DFT results

When a Fe-for-Ga substitution adjacent to a Li-for-Ga substitution (Fe_Ga–Li_Ga) in wurtzite gallium nitride (P6_3mc, No. 186) (charge -2, spin 5/2, about Cs symmetry, nucleus: Li with 4 N at 2.03 to 2.08 Å, part of the defect, 3.13 Å from the atom with the most spin) is calculated with DD-PBE0 on HSE06 geometries, the isotropic ⁷Li hyperfine coupling a is 0.85 MHz, the axial ⁷Li hyperfine coupling b (A∥ = a + 2b) is 0.94 MHz, the quadrupole coupling eQVzz/h of ⁷Li is -0.05 MHz and the net spin on the atom (in its Voronoi cell) is 0.010 electrons.
When a Li-for-Ga substitution adjacent to a S-for-O substitution (Li_Ga–S_O) in β-gallium oxide (C2/m, No. 12) (charge +1, spin 1/2, on the Ga site with 4 O at a mean 1.84 Å and the O site with 3 Ga at a mean 1.91 Å, about C1 symmetry, nucleus: Li with 4 O at 1.79 to 2.22 Å, 1 S at 2.47 Å and 1 Ga at 2.50 Å, part of the defect, 2.47 Å from the atom with the most spin) is calculated with HSE (remark: this charge is never the stable one), the isotropic ⁷Li hyperfine coupling a is -0.76 MHz, the axial ⁷Li hyperfine coupling b (A∥ = a + 2b) is 1.11 MHz, the quadrupole coupling eQVzz/h of ⁷Li is 0.33 MHz, the field-gradient asymmetry η is 0.78 and the net spin on the atom (in its Voronoi cell) is -0.001 electrons.